(0001) face of wurtzite-structure ZnO after hydroxylation, carrying 5.6 OH bridges per nm², surface Zn atom (bonded to 3 O, and to N of the adsorbate; 1.2 Å below the adsorbate-free surface's top heavy atom) beside the adsorbed product of the step O-H* + Sn(NMe2)4 → O-Sn(NMe2)3* + HNMe2, coverage 0.92 per nm²
functional: r2SCAN on r2SCAN+rVV10 geometries
remark: the slab has an unscreened polarization field; the product may have lower forms
net Bader charge of the zinc atom in the ground state: 1.25 e
QTAIM charge of Zn in the presence of the core hole, including the hole's charge: 1.81 e

InGaZnO4 (IGZO) in P2/m, monoclinic, Si_Ga–Zn_Ga pair, Ga and Zn ordered in rows, charge 0
functional: DFT-r2SCAN
net Bader charge of one zinc atom located 2.8 Å from the centre of the defect: 1.34 e
net Bader charge of one oxygen atom located 2.9 Å from the centre of the defect: -1.29 e
net Bader charge of one zinc atom located 2.9 Å from the centre of the defect: 1.33 e
net Bader charge of one oxygen atom located 3.0 Å from the centre of the defect: -1.29 e
net Bader charge of one oxygen atom located 3.2 Å from the centre of the defect: -1.49 e
net Bader charge of one oxygen atom located 3.5 Å from the centre of the defect: -1.29 e